DFT results

compound & space group & functional & volume [Å³ per atom] \\
\hline
TbPt2Sn & P63/mmc & r2SCAN meta-GGA & 20.2 \\
Y₂Mn₁₂P₇ & P-6 & r2SCAN meta-GGA & 14.1 \\
Nb₂Mn₃Al & P6₃/mmc & r2SCAN meta-GGA & 14.8 \\
Sr₂Zn₄In₃Sn & P-4m2 & r2SCAN meta-GGA & 24.0 \\
Ca₃Ni₈Sn & R3m & r2SCAN meta-GGA & 14.6 \\
BiScNbO6 & P42nm & r2SCAN meta-GGA & 12.9 \\
Au₈Zn₃Ga₂ & Cmmm & r2SCAN meta-GGA & 17.8 \\
Na₂HfGeTe₄ & P2/m & r2SCAN+rVV10 & 28.5 \\
Ta₃Mo₂Ir & Cmmm & r2SCAN meta-GGA & 16.4 \\
Sc2HfAgN & P4/mmm & r2SCAN meta-GGA & 17.1 \\
CsK₄I₅ & Immm & r2SCAN+rVV10 & 45.8 \\
K₄Au₂BiAs & Amm2 & r2SCAN+rVV10 & 31.6 \\
VSb4O12 & P1 & r2SCAN+U & 12.0 \\
Cr₅Mn₆Al & Cmmm & r2SCAN meta-GGA & 14.2 \\
SrIrInSn & R3m & r2SCAN meta-GGA & 26.1 \\
C₇H₁₃N₃O₅ & P2₁ & r2SCAN+rVV10 & 8.2 \\